Simulation summary

When the (110) surface of HfAuAg (P4/mmm) (9.9 Å film) is calculated with vdW-DF, the electronic DOS in a window of about ±0.2 eV centered on the Fermi energy is 0.533 states/eV per atom.

We ran DFT-r2SCAN on the (100) surface of NaOsO3 (Pnma) (10.7 Å film) (remark: doubtful) and found that its electronic DOS in a window of about ±0.2 eV centered on the Fermi energy is 0.283 states/eV per atom.